Calculated properties

r²SCAN gives a neutral vacancy on the Ba sublattice (V_Ba) (3-fold site) in Ba2Mg2Sb2O [No. 194] (42-atom cell, from the pure elements) a formation enthalpy of 4.8 eV.

r²SCAN predicts that a neutral Ga vacancy in VRh2Ga [P4/mmm] (32-atom cell) has a DOS within ~0.4 eV of EF of 0.735 states/eV per atom.